model SiOCH: methylated a-SiO₂, 2.8 Si-CH₃ nm⁻², 1.4 OH nm⁻², inhibitor layer of methoxytrimethylsilane (bound by SiMe3(OMe) + H* → SiC3H9* + CH4O), in-plane cell area 1.45 nm² / optB88-vdW//r2SCAN+rVV10 (remark: r2SCAN+rVV10 missed its lab check on layers' densities and losses; another form might fill its gaps; one patch of a glass that a learned potential made; the slab may have a lower form; this layer may not form) / saturation coverage (until sites run out or further molecules gain over 0.5 eV less than the first) 0.7 molecules per nm²